Q: What does transition-state theory on rev-vdW-DF2//r²SCAN+rVV10 give for the reaction O-H* + Ru(tmm)(CO)3 → O-Ru(CO)3(tmm·H)* (Ru(tmm)(CO)3 = tricarbonyl(trimethylenemethane)ruthenium) at a full inhibitor layer of 2,2,6,6-tetramethyl-3,5-heptanedione (enol) (bound by Hthd + OH* → C11H19O2* + H2O; 1.4 per nm²), less one molecule per cell, on amorphous SiO2 with 4.1 OH per nm² (1.45 nm² cell, gas at 10 Pa) (remark: not checked against measurements; one patch of a glass that a learned potential made; the slab has a lower form; with estimated vibrations)?
A: The Arrhenius activation energy of the reaction from the adsorbed state (250 °C) is 0.95 eV, the log10 of the rate constant of the reaction from the adsorbed state in s⁻¹ (250 °C) is 2.9, the log10 of the reverse rate constant in s⁻¹ (250 °C) is 2.9 and the log10 of the forward rate per site in s⁻¹, ignoring the reverse reaction (250 °C) is -4.8.

Q: What does transition-state theory on rev-vdW-DF2//r²SCAN+rVV10 give for the reaction Ru(tmm)(CO)3 → Ru(tmm)(CO)2* + CO (Ru(tmm)(CO)3 = tricarbonyl(trimethylenemethane)ruthenium) at a full inhibitor layer of acetic acid (bound by AcOH + OH* → C2H3O2* + H2O; 4.1 per nm²) on amorphous TiO2 with 4.1 OH/nm² (cell footprint 1.46 nm², gas pressure set to 10 Pa) (remark: not checked against measurements; an unconfirmed saddle; one patch of a glass that a learned potential made; with estimated vibrations)?
A: The Arrhenius activation energy of the reaction from the adsorbed state (250 °C) is 1.93 eV, the log10 of the rate constant of the reaction from the adsorbed state in s⁻¹ (250 °C) is -5.8, the log10 of the reverse rate constant in s⁻¹ (250 °C) is 8.6 and the log10 of the reaction probability per collision (250 °C) is -17.9.